DFT results

| Compound | Symmetry | Functional | Net magnetic moment [μB/atom] |
|---|---|---|---|
| PbC2NH8I2Br | No. 1 | r²SCAN | 0.00 |
| WHgAsPSe2 | No. 156 | r2SCAN+rVV10 | 0.00 |
| Re4CaSi2 | No. 58 | r²SCAN | 0.00 |
| InRh3Mg3 | No. 166 | r²SCAN | 0.00 |